free pair of neutral phosphorus and rhodium atoms, lowest electronic state found, relative to the separate atoms | scalar-relativistic MP2 (remark: not checked against measurements) | interaction energy at a separation of 1.1 Å 57.69 eV | interaction energy at a separation of 1.2 Å 33.58 eV | interaction energy at a separation of 1.3 Å 18.30 eV | interaction energy at a separation of 1.4 Å 8.724 eV
free pair of neutral iron and rubidium atoms, lowest electronic state found, relative to the separate atoms | scalar-relativistic ωB97M-V (remark: not checked against measurements) | interaction energy at a separation of 0.25 Å 9895.2 eV | interaction energy at a separation of 0.3 Å 6555.8 eV | interaction energy at a separation of 0.35 Å 4368.2 eV | interaction energy at a separation of 0.4 Å 2997.5 eV | interaction energy at a separation of 0.45 Å 2141.3 eV | interaction energy at a separation of 0.5 Å 1573.8 eV
free pair of neutral iron and xenon atoms, lowest electronic state found, relative to the separate atoms | scalar-relativistic r²SCAN (remark: not checked against measurements) | interaction energy at a separation of 1.3 Å 46.34 eV | interaction energy at a separation of 1.4 Å 30.79 eV | interaction energy at a separation of 1.5 Å 20.59 eV | interaction energy at a separation of 1.6 Å 13.85 eV | interaction energy at a separation of 1.8 Å 6.461 eV | interaction energy at a separation of 2 Å 2.995 eV
an isolated pair of neutral Mg and Rh atoms, lowest electronic state found, relative to the separate atoms | scalar-relativistic LDA (remark: not checked against measurements) | interaction energy at a separation of 0.2 Å 9882.2 eV | interaction energy at a separation of 0.25 Å 6058.7 eV | interaction energy at a separation of 0.3 Å 3957.7 eV | interaction energy at a separation of 0.35 Å 2735.9 eV | interaction energy at a separation of 0.4 Å 1966.8 eV | interaction energy at a separation of 0.45 Å 1422.4 eV
free pair of neutral magnesium and rubidium atoms, lowest electronic state found, relative to the separate atoms | scalar-relativistic MP2 (remark: not checked against measurements) | interaction energy at a separation of 2.2 Å 3.331 eV | interaction energy at a separation of 2.4 Å 2.210 eV | interaction energy at a separation of 2.6 Å 1.439 eV | interaction energy at a separation of 2.8 Å 0.905 eV | interaction energy at a separation of 3 Å 0.545 eV | interaction energy at a separation of 3.25 Å 0.268 eV
free pair of neutral potassium and tantalum atoms, lowest electronic state found, relative to the separate atoms | scalar-relativistic PBE0 (remark: not checked against measurements) | interaction energy at a separation of 0.3 Å 7983.7 eV | interaction energy at a separation of 0.35 Å 5326.8 eV | interaction energy at a separation of 0.4 Å 3667.0 eV | interaction energy at a separation of 0.45 Å 2567.9 eV | interaction energy at a separation of 0.5 Å 1837.2 eV | interaction energy at a separation of 0.6 Å 1010.8 eV
an isolated pair of neutral H and O atoms, lowest electronic state found, relative to the separate atoms | scalar-relativistic CCSD(T) (remark: not checked against measurements) | interaction energy at a separation of 0.6 Å 4.768 eV | interaction energy at a separation of 0.7 Å -0.882 eV | interaction energy at a separation of 0.8 Å -3.427 eV
free pair of neutral magnesium and barium atoms, lowest electronic state found, relative to the separate atoms | scalar-relativistic CCSD(T) (remark: not checked against measurements) | interaction energy at a separation of 0.2 Å 11542.8 eV | interaction energy at a separation of 0.25 Å 7130.8 eV | interaction energy at a separation of 0.3 Å 4751.3 eV | interaction energy at a separation of 0.35 Å 3282.8 eV | interaction energy at a separation of 0.4 Å 2312.5 eV | interaction energy at a separation of 0.5 Å 1249.5 eV
free pair of neutral copper and antimony atoms, lowest electronic state found, relative to the separate atoms | scalar-relativistic MP2 (remark: not checked against measurements) | interaction energy at a separation of 0.7 Å 684.3 eV | interaction energy at a separation of 0.8 Å 420.5 eV | interaction energy at a separation of 0.9 Å 263.2 eV | interaction energy at a separation of 1 Å 162.3 eV | interaction energy at a separation of 1.1 Å 99.95 eV | interaction energy at a separation of 1.2 Å 62.20 eV
free pair of neutral iron and yttrium atoms, lowest electronic state found, relative to the separate atoms | scalar-relativistic MP2 (remark: not checked against measurements) | interaction energy at a separation of 0.25 Å 10363.8 eV | interaction energy at a separation of 0.3 Å 6849.7 eV | interaction energy at a separation of 0.7 Å 528.8 eV | interaction energy at a separation of 0.8 Å 293.1 eV | interaction energy at a separation of 0.9 Å 166.2 eV | interaction energy at a separation of 1 Å 96.05 eV
free pair of neutral indium and cesium atoms, lowest electronic state found, relative to the separate atoms | scalar-relativistic MP2 (remark: not checked against measurements) | interaction energy at a separation of 0.45 Å 4919.7 eV | interaction energy at a separation of 0.5 Å 3637.5 eV | interaction energy at a separation of 0.6 Å 2046.9 eV | interaction energy at a separation of 0.7 Å 1208.8 eV | interaction energy at a separation of 0.8 Å 768.3 eV | interaction energy at a separation of 0.9 Å 489.1 eV
free pair of neutral carbon and lanthanum atoms, lowest electronic state found, relative to the separate atoms | scalar-relativistic PBE0 (remark: not checked against measurements) | interaction energy at a separation of 0.15 Å 10989.1 eV | interaction energy at a separation of 0.2 Å 6297.3 eV | interaction energy at a separation of 0.25 Å 3880.2 eV | interaction energy at a separation of 0.3 Å 2553.2 eV | interaction energy at a separation of 0.35 Å 1774.9 eV | interaction energy at a separation of 0.4 Å 1275.9 eV
free pair of neutral neon and indium atoms, lowest electronic state found, relative to the separate atoms | scalar-relativistic r²SCAN (remark: not checked against measurements) | interaction energy at a separation of 1.1 Å 56.05 eV | interaction energy at a separation of 1.2 Å 35.35 eV | interaction energy at a separation of 1.3 Å 22.40 eV | interaction energy at a separation of 1.4 Å 14.33 eV | interaction energy at a separation of 1.5 Å 9.284 eV | interaction energy at a separation of 1.6 Å 6.094 eV
free pair of neutral calcium and antimony atoms, lowest electronic state found, relative to the separate atoms | scalar-relativistic CCSD(T) (remark: not checked against measurements) | interaction energy at a separation of 2 Å 4.412 eV | interaction energy at a separation of 2.2 Å 1.945 eV | interaction energy at a separation of 2.4 Å 0.355 eV
free pair of neutral zirconium and mercury atoms, lowest electronic state found, relative to the separate atoms | scalar-relativistic r²SCAN (remark: not checked against measurements; r2SCAN's free Zr atom has a configuration that isn't the lowest in CCSD(T)) | interaction energy at a separation of 1.8 Å 10.47 eV | interaction energy at a separation of 2 Å 4.489 eV | interaction energy at a separation of 2.2 Å 1.607 eV | interaction energy at a separation of 2.4 Å 0.264 eV | interaction energy at a separation of 2.6 Å -0.306 eV | interaction energy at a separation of 2.8 Å -0.495 eV
free pair of neutral antimony and tellurium atoms, lowest electronic state found, relative to the separate atoms | scalar-relativistic MP2 (remark: not checked against measurements) | interaction energy at a separation of 0.9 Å 488.4 eV | interaction energy at a separation of 1 Å 310.2 eV | interaction energy at a separation of 1.1 Å 199.0 eV | interaction energy at a separation of 1.2 Å 130.0 eV | interaction energy at a separation of 1.3 Å 86.31 eV | interaction energy at a separation of 1.4 Å 57.81 eV
free pair of neutral sodium and zinc atoms, lowest electronic state found, relative to the separate atoms | scalar-relativistic MP2 (remark: not checked against measurements) | interaction energy at a separation of 0.15 Å 11042.6 eV | interaction energy at a separation of 0.2 Å 6325.4 eV | interaction energy at a separation of 0.25 Å 4044.1 eV | interaction energy at a separation of 0.3 Å 2657.7 eV | interaction energy at a separation of 0.35 Å 1790.9 eV | interaction energy at a separation of 0.4 Å 1247.3 eV
free pair of neutral cesium and osmium atoms, lowest electronic state found, relative to the separate atoms | scalar-relativistic Hartree-Fock (remark: not checked against measurements) | interaction energy at a separation of 0.9 Å 532.8 eV | interaction energy at a separation of 1 Å 341.1 eV | interaction energy at a separation of 1.1 Å 220.2 eV
free pair of neutral fluorine and aluminum atoms, lowest electronic state found, relative to the separate atoms | scalar-relativistic Hartree-Fock (remark: not checked against measurements) | interaction energy at a separation of 1.4 Å -3.833 eV
free pair of neutral bromine and cesium atoms, lowest electronic state found, relative to the separate atoms | scalar-relativistic ωB97M-V (remark: not checked against measurements) | interaction energy at a separation of 1.3 Å 82.64 eV | interaction energy at a separation of 1.4 Å 57.66 eV | interaction energy at a separation of 1.5 Å 40.28 eV | interaction energy at a separation of 1.6 Å 28.27 eV | interaction energy at a separation of 1.8 Å 13.47 eV | interaction energy at a separation of 2 Å 5.195 eV
free pair of neutral cobalt and tellurium atoms, lowest electronic state found, relative to the separate atoms | scalar-relativistic LDA (remark: not checked against measurements) | interaction energy at a separation of 1.3 Å 36.19 eV | interaction energy at a separation of 1.4 Å 21.70 eV | interaction energy at a separation of 1.5 Å 12.07 eV | interaction energy at a separation of 1.6 Å 5.805 eV | interaction energy at a separation of 1.8 Å -1.029 eV | interaction energy at a separation of 2 Å -3.617 eV
free pair of neutral rhodium and barium atoms, lowest electronic state found, relative to the separate atoms | scalar-relativistic PBE0 (remark: not checked against measurements) | interaction energy at a separation of 0.8 Å 678.8 eV | interaction energy at a separation of 0.9 Å 428.1 eV | interaction energy at a separation of 1 Å 266.2 eV | interaction energy at a separation of 1.1 Å 164.3 eV | interaction energy at a separation of 1.2 Å 100.8 eV | interaction energy at a separation of 1.3 Å 61.41 eV
free pair of neutral silicon and selenium atoms, lowest electronic state found, relative to the separate atoms | scalar-relativistic CCSD(T) (remark: not checked against measurements) | interaction energy at a separation of 0.5 Å 969.3 eV | interaction energy at a separation of 0.6 Å 551.0 eV | interaction energy at a separation of 0.7 Å 316.7 eV | interaction energy at a separation of 0.8 Å 192.7 eV | interaction energy at a separation of 0.9 Å 123.4 eV | interaction energy at a separation of 1 Å 81.38 eV
an isolated pair of neutral B and Al atoms, lowest electronic state found, relative to the separate atoms | scalar-relativistic ωB97M-V (remark: not checked against measurements) | interaction energy at a separation of 0.3 Å 746.6 eV | interaction energy at a separation of 0.35 Å 532.5 eV | interaction energy at a separation of 0.4 Å 384.9 eV | interaction energy at a separation of 0.45 Å 282.0 eV | interaction energy at a separation of 0.5 Å 209.9 eV | interaction energy at a separation of 0.6 Å 122.1 eV